Simulation summary

crystal	case	theory	remark	result
hydroxylated (-111) surface of monoclinic HfO2 with 2.3 terminal OH/nm² and 2.3 bridging OH/nm²	band of the O-H stretch of OH bonded to Hf (3 modes per cell) at the reacting site before the step O-H* + HfI4 → O-HfI3* + HI, 1.3 nm² supercell	rev-vdW-DF2	not checked against measurements	infrared intensity (per cell, field normal to the surface) 35 km/mol
anatase TiO2 with 2 Mg for Ti and 4 Ta for Ti in 12 formula units	lowest arrangement found, stress-free, space group P-1, the ideal anatase cell's axes a ≤ b	PBEsol on r2SCAN+rVV10 geometries	not checked against measurements	mean Born effective charge of Mg along a 2.37 e; mean Born effective charge of Mg along b 2.49 e; mean Born effective charge of Mg along c 2.49 e; mean Born effective charge of O along a -2.91 e; mean Born effective charge of O along b -2.91 e; mean Born effective charge of O along c -2.58 e
isolated Sc⁰–Rb⁰ atom pair	most stable electronic state found within the spin-unrestricted approach	scalar-relativistic r2SCAN	-	expectation value of S² (0.25 Å apart) 2.02; expectation value of S² (0.3 Å apart) 2.01; expectation value of S² (0.35 Å apart) 2.02; expectation value of S² (0.4 Å apart) 0.00; expectation value of S² (0.45 Å apart) 0.00; expectation value of S² (0.5 Å apart) 0.00
surface reaction cyclo[CH(O)CHCHCHCH](ads) → Cp(ads) + O(ads) on Ni(111)	-	RPBE//rev-vdW-DF2	-	activation barrier from the adsorbed reactant 0.48 eV